Calculated properties

Within r2SCAN, GaAl2As2Bi (I-4m2) is found to have a hole conductivity effective mass (directional harmonic mean) of 0.118 m_e.
Within SOGGA, Sr2TiGeO6 (Fm-3m) (remark: doubtful) is found to have a hole conductivity effective mass (directional harmonic mean) of 1.036 m_e.